DFT results

1. aluminum nitride, Y(Al)-Zn(Al) associate, charge +1, spin 1, about C1 symmetry, nucleus: Zn with 4 N at 1.93 to 2.19 Å, part of the defect, 1.96 Å from the atom with the most spin: HSE06 (remark: the isotropic part lacks core polarization) ⁶⁷Zn isotropic hyperfine interaction A_iso -48.3 MHz, ⁶⁷Zn anisotropic hyperfine constant b (A∥ = a + 2b) 2.52 MHz
2. beta-gallium(III) oxide (C2/m), N(O)-Zn(Ga) associate, charge +3, spin 1/2, on the Ga site with 4 O at a mean 1.84 Å and the O site with 3 Ga at a mean 1.91 Å, about Cs symmetry, nucleus: Zn with 3 O at 1.85 to 1.92 Å, part of the defect, 2.35 Å from the atom with the most spin: PBEsol on HSE06 geometries (remark: the isotropic part lacks core polarization) ⁶⁷Zn isotropic hyperfine interaction A_iso -2.41 MHz, ⁶⁷Zn anisotropic hyperfine constant b (A∥ = a + 2b) 3.34 MHz
3. OZn, K substitutional on Zn, charge 0, spin 1/2, about Cs symmetry, nucleus: Zn with 4 O at 1.93 to 2.04 Å, 2.04 Å from the atom with the most spin, mean of 2 alike: PBEsol on HSE06 geometries (remark: another electronic state than HSE06's; the isotropic part lacks core polarization) ⁶⁷Zn isotropic hyperfine interaction A_iso -9.42 MHz, ⁶⁷Zn anisotropic hyperfine constant b (A∥ = a + 2b) -1.22 MHz
4. alpha-aluminum oxide (R-3c), Zn(Al)-Zn(Al) associate, charge 0, spin 1, about Ci symmetry, nucleus: Zn with 6 O at 1.91 to 2.16 Å, part of the defect, 1.98 Å from the atom with the most spin, mean of 2 alike: PBEsol on HSE06 geometries (remark: HSE06, which gave the structure, may spread the hole too far; the isotropic part lacks core polarization) ⁶⁷Zn isotropic hyperfine interaction A_iso -16.6 MHz, ⁶⁷Zn anisotropic hyperfine constant b (A∥ = a + 2b) 1.59 MHz